First-principles data

r2SCAN+rVV10 predicts that PdNiCoIrSi₈ (#160) has a formation energy of -0.38 eV per atom. PBEsol gives Ga3AsSb2 (I-4m2) (remark: without LO-TO splitting) a highest zone-center phonon frequency of 237 cm⁻¹. r2SCAN+rVV10 gives SnGe₄SeTe₄ (#8) ((100) in-plane biaxial strain of -1%) (remark: doubtful) a hole mass (harmonic mean over directions) of 0.162 m_e. GLLB-SC gives Cd4Zn2Se3Te3 (Cm) (-3.6% uniaxial strain along [010]) a hole mass (harmonic mean over directions) of 0.219 m_e.